Computed values

| compound | symmetry | case | theory | formation energy per atom [eV/atom] | experiment |
|---|---|---|---|---|---|
| orthorhombic Nd2Te3 (neodymium(III) telluride) | Pnma | - | RPBE | -1.44 | Nd2Te3 (phase not stated): formation enthalpy -190 kcal/mol (298 K) |
| trigonal Rb3Sb2Br9 | P-3m1 | - | r²SCAN+D3 | -1.28 | - |
| CoB | Pnma | - | HSE06 | -0.03 | - |
| ZnAl2O4 spinel | Fd-3m | - | PBE0 | -2.78 | formation enthalpy -493.6 kcal/mol (gahnite, 298 K) |
| orthorhombic indium vanadate | - | - | PBE+D3 | -2.05 | - |
| Ni2NbAl | Fm-3m | on the r2SCAN structure | RPA | -0.42 | - |
| stibnite-type bismuth sulfide | - | - | PET-MAD (a learned potential that was trained on r²SCAN), at its own relaxed structure and not DFT's | -0.43 | formation enthalpy -143.1 kJ/mol (orthorhombic, 298 K) |
| Cu3Au-type PdCu3 | - | - | r²SCAN0 | -0.16 | - |
| rock-salt barium selenide | - | - | optB86b-vdW | -2.14 | formation enthalpy -89 kcal/mol (298.15 K) |
| n = 2 Ruddlesden–Popper Sr3Ti2O7 | - | - | r²SCAN+D3 | -3.45 | - |
| cubic OsTe2 (osmium ditelluride) | Pa-3 | - | OFR2 | -0.13 | - |
| L12 Cu3Au | Pm-3m | - | r²SCAN0 | -0.08 | formation enthalpy -26.8 kJ/mol, or -0.0694 eV/atom (L12) |